Task: estimate the HSE result for the polar Pca2₁ phase of HfO2 with 18.8 cat.% Pr and compensating vacancies on 4.69% of O sites (fully relaxed, single Hf26Pr6O61 SQS) (remark: not checked against measurements; the polar phase is strongly distorted).
Answer: Hill bulk modulus 196 GPa and Hill shear modulus 90 GPa